crystal  space group  case  method  average nearest-neighbor distance ⟨dNN⟩ [angstrom]  geometric slab thickness excluding atomic radii [angstrom]  minimum distance between any two atoms [angstrom]
ZnWN2  P63/mmc  (11-20) surface, 4.3 Å film  HSE06 hybrid DFT  1.878  3.283  1.841
cubic K2GeF6  -  (110) surface, slab thickness = 11.6 Å  HSE06 hybrid DFT  2.026  11.10  1.782
cubic TiSe2  Fd-3m  (001) surface, slab thickness = 7.5 Å  r2SCAN meta-GGA  2.474  5.553  2.430
tetragonal BaCuSn3  I4mm  (100) surface, slab thickness = 4.9 Å  DFT (PBEsol)  2.821  2.989  2.593